First-principles data

Crystal, Theory, Remark, Result
Nb2GaC(0001)/AlInP2(112) [zincblende (110)] stack, r²SCAN+rVV10, this method failed a lab check: work of separation, ideal work of separation 3.11 J/m²
NdPt2(111)/As2SO6(001) stack, r²SCAN+rVV10, this method failed a lab check: work of separation, ideal work of separation 2.43 J/m²
Zn2V2O7(110)/WS2(0001) stack, r²SCAN+rVV10, -, ideal work of separation 0.27 J/m²; shortest nearest-neighbor distance across the interface 2.97 Å; interfacial dipole 0.10 eV
TaSb2(20-1)/PbSe(110) stack, r²SCAN+rVV10, this method failed a lab check: work of separation, ideal work of separation 0.61 J/m²